breaking of the Si-N bond of Si(OSiH3)2(NH2)-NHSiH3 by a pair of HF in water (silicon oxynitride cluster model), extra explicit H2O: 3, etchant: 1 mol/L, preassociated, mechanism: associative / ωB97M-V/C-PCM//B3LYP-D4 (remark: this method missed its lab check; probably overstates the barrier, as another protonated group would leave first; rough, as its top isn't a saddle; ωB97M-V's Si-N barriers are far below those from measured etch rates) / ΔG‡ at 25 °C (maximum rise in G from the reactants or any prior minimum) 23.6 kJ mol⁻¹ / log₁₀(k_TST/s⁻¹) per bond (25 °C, [preassociated etchant] = 1 M) 8.7
aqueous cleavage of the Si-O bond of Si(OH)-O at a corner of the cage Si4O6, whose other corners bear H (a cluster model of SiO2) by water (helped by H3PO4), 3 additional explicit waters, etchant concentration 1 mol/L, associative mechanism, alternative to the lowest-energy path located / LC-ωPBE-D3(BJ)/SMD//B3LYP-D4 (remark: this method missed its lab check) / ΔG‡ at 25 °C (maximum rise in G from the reactants or any prior minimum) 68.3 kJ mol⁻¹
wet-etch acid hydrolysis of the Si-C bond of Si(OH)3-C2H5 by H3O⁺ in water (cluster model of a low-κ film as made or after plasma), microsolvated by 3 extra waters, 1 mol/L etchant, direct reaction without forming an adduct, not the most favorable path found / ωB97M-V/SMD//B3LYP-D4 (remark: this method missed its lab check; probably too high, as the hydronium must stay beside the bond) / ΔG‡ at 25 °C (maximum rise in G from the reactants or any prior minimum) 184.2 kJ mol⁻¹
the aqueous cleavage of the Si-Si bond of SiH3-SiH3 (a cluster model of silicon) by OH⁻, 1 further explicit water, etchant at 1 mol/L, associative path / r²SCAN-D4/SMD//B3LYP-D4 (remark: this method missed its lab check; with so few waters the barrier may be far off) / ΔG‡ at 25 °C (maximum rise in G from the reactants or any prior minimum) 34.1 kJ mol⁻¹ / log10 of the per-bond transition state theory rate in s⁻¹ at 25 °C in 1 M etchant 6.8
aqueous hydrolysis of Si(OH)2F-OH at the Si–O linkage, model with 3 extra explicit waters, reacting associatively in pure water / LC-ωPBE-D3(BJ)/SMD//B3LYP-D4 (remark: this method missed its lab check) / ΔG‡ at 25 °C (maximum rise in G from the reactants or any prior minimum) 56.1 kJ mol⁻¹ / log10 of the per-bond transition state theory rate in s⁻¹ at 25 °C in pure H2O 3.0
Si-N bond breaking by 2 HF (aqueous, Si3N4 cluster model Si(OH)2F-NHSiH3), extra explicit H2O: 3, etchant: 1 mol/L, preassociated, mechanism: associative / ωB97M-V/C-PCM//B3LYP-D4 (remark: this method missed its lab check; ωB97M-V's Si-N barriers are far below those from measured etch rates) / ΔG‡ at 25 °C (maximum rise in G from the reactants or any prior minimum) 45.6 kJ mol⁻¹ / log₁₀(k_TST/s⁻¹) per bond (25 °C, [preassociated etchant] = 1 M) 4.8
cleavage of the Hf-O bond in HfF3-OSi(OH)3 (a model cluster for Hf silicate) by aqueous HF, 3 additional explicit water molecules, 1 M etchant, alternative to the lowest pathway found, incoming group binds to the metal first / r²SCAN-D4/SMD//B3LYP-D4 (remark: this method missed its lab check; the metal has fewer neighbors than in many solids, so may react far more easily than its film; the metal may hold too few waters; ωB97M-V's barriers on metals are below measured ones; forms with a further bridge, which can be much lower, were left out) / ΔG‡ at 25 °C (maximum rise in G from the reactants or any prior minimum) 42.3 kJ mol⁻¹
aqueous Si(OH)3-OSiH3 + H3PO4 + H3O⁺ reaction (Si–O cleavage, SiO2 cluster model), associative mechanism, not the lowest pathway located, 3 additional explicit waters, preformed etchant complex at 1 mol/L / ωB97M-V/C-PCM//B3LYP-D4 (remark: this method missed its lab check) / ΔG‡ at 25 °C (maximum rise in G from the reactants or any prior minimum) 87.3 kJ mol⁻¹
splitting of Si(OSiH3)(CH3)2–OSiH3 (a cluster mimicking low-k organosilica) at the Si–O bond by H3PO4 and H3O⁺ acting together in water, direct reaction with 1 molar preassociated etchant, no adduct formed, 3 added explicit waters, not the lowest path identified / r²SCAN-D4/SMD//B3LYP-D4 (remark: this method missed its lab check) / ΔG‡ at 25 °C (maximum rise in G from the reactants or any prior minimum) 98.7 kJ mol⁻¹
Zr–O bond cleavage in Zr(OH)3-OZr(OH)3 (a cluster model of ZrO2) by H2SO4 in aqueous solution, alternative to the lowest reaction path found, bond from metal to entering group formed first, 3 extra explicit waters, c(etchant) = 1 mol/L, etchant fragments already together / ωB97M-V/C-PCM//B3LYP-D4 (remark: this method missed its lab check; the metal has fewer neighbors than in many solids, so may react far more easily than its film; the metal may hold too few waters; ωB97M-V's barriers on metals are below measured ones; forms with a further bridge, which can be much lower, were left out) / ΔG‡ at 25 °C (maximum rise in G from the reactants or any prior minimum) 68.4 kJ mol⁻¹
the aqueous cleavage of the Si-Si bond of SiF3-SiH2OH (a cluster model of silicon) by water, 3 further explicit waters, in pure water, associative path / DLPNO-CCSD(T)/CBS//B3LYP-D4 plus ωB97M-V/SMD solvation (remark: this method missed its lab check) / ΔG‡ at 25 °C (maximum rise in G from the reactants or any prior minimum) 99.4 kJ mol⁻¹ / log10 of the per-bond transition state theory rate in s⁻¹ at 25 °C in pure H2O -4.6
aqueous-phase hydrolysis of the Cd-Se linkage by water in the Cd(OH)(H2O)2-SeH cluster representing CdSe, hydrolyzed in pure water, 3 more waters included explicitly / ωB97M-V/SMD//B3LYP-D4 (remark: this method missed its lab check; the metal has fewer neighbors than in many solids, so may react far more easily than its film; the metal may hold too few waters; ωB97M-V's barriers on metals are below measured ones) / ΔG‡ at 25 °C (maximum rise in G from the reactants or any prior minimum) 55.1 kJ mol⁻¹ / log10 of the per-bond transition state theory rate in s⁻¹ at 25 °C in pure H2O 3.1